DFT results

According to PBE, NaFeN (P63mc, #186) (+1% equibiaxial strain in (10-10), other strain components zero) has a lowest optical phonon frequency at Γ (imaginary shown as negative) of 48.68 cm⁻¹.
According to PET-OMAD-S (machine-learned potential), HfZrO4 (P-4m2) (+1% uniaxial strain along [001]) has an atomic volume of 11 Å3/atom.
According to SevenNet-l3i5 (machine-learned potential), TaNbMo2P4 (P3m1, #156) has a second-order elastic constant C44 of 141.1 GPa.
According to LDA, a 2D sheet of GaSe (+1.5% uniaxial strain along the shortest lattice vector) (remark: doubtful) has a harmonic mean of the directional hole effective masses of 2.858 m₀.
At the PBEsol level, ordered Sc0.5Al0.5N (P3m1, #156) (5 GPa) (remark: doubtful) shows a CBM effective mass of 0.77 m₀.
According to MACE-MPA-0 (machine-learned potential), Ba4Zr3SnO12 (P4/mmm) has a G_VRH of 83.85 GPa, a Young's modulus (Voigt–Reuss–Hill average) of 210.6 GPa, a second-order elastic constant C11 of 270.1 GPa, a second-order elastic constant C12 of 79.15 GPa, a second-order elastic constant C13 of 80.17 GPa and a second-order elastic constant C33 of 272.8 GPa.
At the PBEsol level, ordered W0.75Mo0.25Si2 (C2/m, #12) shows an enthalpy of formation of -0.5 eV per atom.
According to EAM (force field), FePtNi6 (Pmm2, #25) (biaxial ε_∥ = +1%, (010) plane) has an energy difference ΔE with respect to the unstrained lattice of 1.993 meV per atom and a mean in-plane normal stress in the tension-positive convention of 2.888 GPa.